First-principles data

We ran PBE0 on In substituting for Zn in MgZn₂S₃ (#8) (site fraction 1/10) and found that its calculated widest gap in the density of states around EF is 2.275 eV, its calculated energy separation between the highest filled and lowest empty states is 1.127 eV, its total magnetization of the cell is 0.999 μ_B and its largest single-site spin moment (m_max) is 0.280 μ_B.
We ran HSE06 on Cs2PbF6 (P-3m1) and found that its calculated widest gap in the density of states around EF is 5.799 eV and its calculated energy separation between the highest filled and lowest empty states is 5.799 eV.
We ran vdW-DF3-opt1 on potassium hexafluoropalladate(IV) (#164) and found that its calculated widest gap in the density of states around EF is 2.137 eV and its calculated energy separation between the highest filled and lowest empty states is 2.137 eV.
We ran r2SCAN on SnGe₂SiO₈ (#10) and found that its calculated widest gap in the density of states around EF is 2.637 eV and its calculated energy separation between the highest filled and lowest empty states is 2.637 eV.
When BeCd₃Se₄ (#215) is calculated with r²SCANh, the calculated widest gap in the density of states around EF is 2.183 eV and the calculated energy separation between the highest filled and lowest empty states is 2.183 eV.
We ran HISS on Ca substituting for Sr in SrCu₂O₂ (#141) (site fraction 1/6) and found that its calculated widest gap in the density of states around EF is 3.665 eV and its calculated energy separation between the highest filled and lowest empty states is 3.665 eV. In experiments on SrCu2O2 (I41/amd), the band gap is 3.2 eV (p-type).
We ran r²SCAN+rVV10 on Te substituting for Hf in 1T-hafnium diselenide (#164) (site fraction 1/9) and found that its calculated widest gap in the density of states around EF is 1.002 eV and its calculated energy separation between the highest filled and lowest empty states is 1.002 eV. Measurements on undoped HfSe2 (CdI2 type, P-3m1) find a band gap of 1.13 eV (indirect, optical absorption).
When Cl substituting for Br (site 2 of 2) in ScTl₂InBr₆ (#146) (site fraction 1/18) is calculated with LDA, the calculated widest gap in the density of states around EF is 2.422 eV and the calculated energy separation between the highest filled and lowest empty states is 2.422 eV.
When a neutral As monovacancy (site 3 of 3) in GaAl₅PAs₅ (#146) (supercell of 24 atoms) is calculated with DD-RSH-CAM (remark: doubtful: the moment doesn't fit the electron count, so bands are partly filled on this k-mesh), the calculated widest gap in the density of states around EF is 1.103 eV, the calculated energy separation between the highest filled and lowest empty states is 0.000 eV, the total magnetization of the cell is 0.750 μ_B and the largest single-site spin moment (m_max) is 0.116 μ_B.
When AgHg₂BS₄ (#31) is calculated with PBEsol, the calculated widest gap in the density of states around EF is 0.624 eV and the calculated energy separation between the highest filled and lowest empty states is 0.624 eV.
When Al substituting for Hg in HgGa2S2Se2 (P1) (1 in 5) is calculated with HSE06, the calculated widest gap in the density of states around EF is 2.104 eV and the calculated energy separation between the highest filled and lowest empty states is 0.000 eV.
When Ge substituting for Sb (site 3 of 4) in Na₃InSb₂ (#14) (site fraction 1/16) is calculated with r²SCANh (remark: doubtful: the cell isn't fully relaxed), the calculated widest gap in the density of states around EF is 0.390 eV, the total magnetization of the cell is 1 μ_B and the largest single-site spin moment (m_max) is 0.321 μ_B.